Calculated properties

crystal; symmetry; system; functional; remark; surface energy [J/m2]
tetragonal CaZn₃Ga; I4mm; (100) facet, slab thickness = 8.3 Å; WC; doubtful: it includes the strain energy of another functional's geometry; 1.01
trigonal VHfNbC₃; P3m1; (112̄0) facet, slab thickness = 4.7 Å; HSE12s; doubtful: it includes the strain energy of another functional's geometry; 3.58
cubic In₃Sn; Pm3̄m; (111) facet, slab thickness = 10.8 Å; LDA (VWN); doubtful: it includes the strain energy of another functional's geometry; 0.48
tetragonal HfPt₈; I4/mmm; (100) facet, slab thickness = 12.6 Å; DFT-PBEsol; -; 2.47
tetragonal Li₂O; P4₂/mnm; (001) facet, slab thickness = 9.2 Å; DFT-PBEsol; -; 1.22
Sc2Zr2Ag; I4/mmm; (110) surface, 4.5 Å film; SevenNet-l3i5 (machine-learned potential); -; 0.77
orthorhombic Ir₃Co; Imm2; (100) facet, slab thickness = 5.4 Å; vdW-DF-C09; doubtful: it includes the strain energy of another functional's geometry; 4.03
trigonal Rb₂NaRhCl₆; P3̄m1; (101̄0) facet, slab thickness = 12.0 Å; MS2; doubtful: it includes the strain energy of another functional's geometry; 0.11
orthorhombic ordered K₀.₂Na₀.₈I; Immm; (100) facet, slab thickness = 9.2 Å; DFT-r2SCAN; -; 0.23
tetragonal Na₂LiPSe₄; I4̄; (100) facet, slab thickness = 10.7 Å; DFT-PBEsol; -; 0.22
triclinic LaNiCu₂; P1̄; (001) facet, slab thickness = 12.0 Å; MACE-MPA-0 (machine-learned potential); -; 0.79
tetragonal WRu₂Si; P4/mmm; (110) facet, slab thickness = 8.1 Å; MACE-MPA-0 (machine-learned potential); -; 2.44
tetragonal Sc₃Pd₂; P4/mbm; (100) facet, slab thickness = 3.6 Å; DFT (LDA); doubtful: it includes the strain energy of another functional's geometry; 1.65
La4BBrCl4; C2/m; (010) surface, 8.2 Å film; r2SCAN+SOC; doubtful: it includes the strain energy of another functional's geometry; 0.65
tetragonal Ti₂IrSi₂; P4/mbm; (100) facet, slab thickness = 12.2 Å; HISS; doubtful: it includes the strain energy of another functional's geometry; 2.55
KTlCdSnTe4; I222; (010) surface, 8.4 Å film; HISS; doubtful: it includes the strain energy of another functional's geometry; 0.14